According to rev-vdW-DF2, an ordered monolayer of the phosphonic acid C8H19O3P (R-PO(OH)2 → RPO3H* + ½ H2, R = octyl) on bare Re(0001) (5.08 molecules per nm², 1 per cell) (remark: this kind of calculation missed its lab check; such changes were mostly too negative) has a Φ_coated − Φ_uncoated of -2.76 eV.

According to a collision-limit estimate on PBE0-D3(BJ), the gas-phase reaction AuMe3(CNMe) → AuMe3 + CNMe (CNMe: methyl isocyanide) (remark: not checked against measurements) has a common logarithm of an upper bound on the high-pressure-limit rate constant in s⁻¹ at 200 °C of 2.2, a common logarithm of an upper bound on the high-pressure-limit rate constant in s⁻¹ at 300 °C of 5.0 and a common logarithm of an upper bound on the high-pressure-limit rate constant in s⁻¹ at 400 °C of 6.9.

At the ωB97M-V/C-PCM//B3LYP-D4 level, Si–O bond cleavage in Si(OH)3-OH via acid hydrolysis with H3O⁺ in water (A-type (associative) path, +1 explicit H2O, 1 M etchant) (remark: this method missed its lab check; with so few waters the separated reactants lie too high, so the etchant seems too reactive) shows a Gibbs free energy of the reactant complex relative to the separated reactants at 25 °C of 16.4 kJ mol⁻¹, a ΔGIM relative to the sum of the isolated reactants (adduct intermediate, T = 25 °C) of 48.1 kJ mol⁻¹ and a ΔGPC relative to isolated reactants (T = 25 °C) of 16.7 kJ mol⁻¹.

At the DD-PBE0 on HSE06 geometries level, Ge on Ga's site next to Li on Ga's site in wurtzite GaN (P63mc) (charge +1, spin 1, about C1 symmetry, nucleus: Ga with 4 N at 1.93 to 1.95 Å, 1.95 Å from the atom with the most spin) (remark: the isotropic part lacks core polarization) shows an isotropic hyperfine parameter a(⁶⁹Ga) of -48.2 MHz and an axial hyperfine coupling constant b of ⁶⁹Ga (with A∥ = a + 2b) of -0.76 MHz.

According to TASK on r2SCAN geometries, rutile GeO2 (P42/mnm) doped with Sb on 6.25% of the Ge sites (2.2×10²¹ cm⁻³) (periodically repeated neutral dopants, lattice constants fixed at the undoped r2SCAN values, no SOC) (remark: not checked against measurements) has a ΔE_VBM (doped minus undoped, host cores aligned) of -0.104 eV, a Bloch character retained by the valence band edge of 99 %, a Sb character at the top of the valence band of 0.0 %, a doping-induced conduction band edge shift (aligned at the host cores) of -0.224 eV, an unfolded spectral weight of the conduction band minimum of 97 % and a projection of the CBM state onto Sb of 9.2 %.

According to r2SCAN, interstitial S (S_i) diffusion in Ru2Al3 intermetallic (#139) (remark: not checked against measurements) has a migration energy for three-dimensional diffusion excluding zero-point energy of 3.10 eV and a migration energy for three-dimensional diffusion including zero-point energy of 3.08 eV.

At the r2SCAN ΔSCF on r2SCAN+rVV10 geometries level, a C atom (bonded to 3 H and Si; C-Si 1.86 Å; one of 4 alike) of intact adsorbed SiMe3(NHSiMe3) on Ru(0001)-(2×2) with 0.25 ML of O in hcp sites (surface concentration Γ = 0.99 nm⁻²) (remark: not checked against measurements; the hole is probably overscreened in this small cell) shows a core-level C 1s binding-energy shift (relative to C bonded to 3 H and Si in gaseous SiMe3(NHSiMe3), after adding the adsorbate-free surface's work function) of -0.29 eV.

According to RPBE//rev-vdW-DF2, the reaction Co(acac)3* → Co(acac)2* + acac* on Co/Si-terminated CoSi(100) precovered with 2.6 CH3 per nm² (1.56 nm² cell, acac: acetylacetonate) (remark: the surface itself rearranges; any barrier to entering the layer is left out; DFT didn't follow the whole path; an earlier saddle may be higher) has an apparent activation energy relative to the gas-phase reactant of 2.72 eV.

At the r2SCAN level, a Zn atom (bonded to 4 O; 3.99 Å from the defect) at an O vacancy (charge +2; the missing O was bonded to 2 In and 2 Zn; nearest metals In at 2.2 Å, Zn at 2.3 Å, Zn at 2.5 Å, In at 2.7 Å and Zn at 2.9 Å) in amorphous ternary oxide containing indium and zinc in a mole ratio of 1 to 1 (remark: such values missed their lab check; a learned potential made the glass; includes a lasting rearrangement of the glass) shows an electric quadrupole interaction constant C_Q(⁶⁷Zn) of 16.7 MHz and an electric-field-gradient (EFG) asymmetry η of 0.73.

At the HSE06 level, the Zn_Al–Mg_Al pair in wurtzite AlN (charge -1, spin 1/2, about Cs symmetry, nucleus: Zn with 4 N at 1.97 to 2.11 Å, part of the defect, 2.11 Å from the atom with the most spin) (remark: the isotropic part lacks core polarization) shows an isotropic part of the zinc-67 hyperfine coupling of -46.6 MHz and a ⁶⁷Zn dipolar hyperfine coupling T (A∥ = a_iso + 2T) of 8.80 MHz.

According to HSE06 on r2SCAN geometries, a Zn atom (bonded to 4 O; 3.95 Å from the defect) at interstitial H (charge -1; as H on metal; nearest metals In at 1.9 Å, In at 2.0 Å, Zn at 2.3 Å, Zn at 2.8 Å and In at 3.2 Å) in amorphous oxide with a metal composition of In:Ga:Zn = 3:1:2 (remark: such values missed their lab check; a learned potential made the glass; usually not the lowest form at this charge) has an electric quadrupole interaction constant C_Q(⁶⁷Zn) of -28.3 MHz.

At the r2SCAN+rVV10//rev-vdW-DF2 level, the reaction HCOOH* → HCO* + OH* on Ir(211) precovered with 1.6 (Cp) per nm² (surface cell area 1.82 nm²) (remark: the same calculation in rev-vdW-DF2 missed its lab check on clean surfaces' barriers) shows a reaction barrier measured from the adsorbed reactant of 0.40 eV and a reverse Ea relative to isolated adsorbed products of 1.33 eV.